{"compound": "Rb3V2Cl2F5", "space_group": "I4/mmm", "method": "r2SCAN+U", "electron mass m* in the basal (ab) plane [m_0]": 1.7, "electron effective mass along c [m_0]": 8.9}
{"compound": "CsNbOCl4", "space_group": "C2", "method": "r2SCAN+rVV10", "electron effective mass in a direction tilted 10 degrees from the perpendicular to the ab plane [m_0]": 1.9, "m_e* along b [m_0]": 5.5, "electron mass 10° off the a-axis [m_0]": 19}